Calculated properties

1. melt-quenched amorphous Hf–Ba–Al–O–N (27.6 at.% Hf, 6.6 at.% Ba, 4.7 at.% Al, 45.9 at.% O and 15.3 at.% N): r²SCAN with HSE06's shift (remark: a learned potential made the glass) calculated Tauc gap energy E_T 3.90 eV, index of refraction at 633 nm 2.142
2. melt-quenched amorphous Hf31Zr2.3O66.7: DFT (r2SCAN) (remark: a learned potential made the glass) ε_s 19.9